First-principles data

gaseous ReO(OMe)⁻, anion of: methoxooxorhenium; ωB97M-V//ωB97X-D3(BJ); ground-state spin multiplicity: 2
gaseous TaO2⁺, cation of: tantalum dioxide; ωB97M-V//ωB97X-D3(BJ); ground-state spin multiplicity: 1
gaseous Co(dmamp)3, dmamp: 1-dimethylamino-2-methyl-2-propoxo; ωB97M-V//PBE0-D3(BJ) (remark: a ground state's spin is unsure); ground-state spin multiplicity: 5
gaseous CrCl; ωB97M-V//PBE0-D3(BJ); ground-state spin multiplicity: 6
gaseous CrO2Br⁻, anion of: bromodioxochromium; ωB97M-V//ωB97X-D3(BJ); ground-state spin multiplicity: 3
gaseous Ir(hfac)(CO)2, hfac: hexafluoroacetylacetonate; ωB97M-V//PBE0-D3(BJ); ground-state spin multiplicity: 1
gaseous Sn(OH); ωB97M-V//PBE0-D3(BJ); ground-state spin multiplicity: 2
gaseous IrF5, name: iridium pentafluoride; ωB97M-V//ωB97X-D3(BJ); ground-state spin multiplicity: 3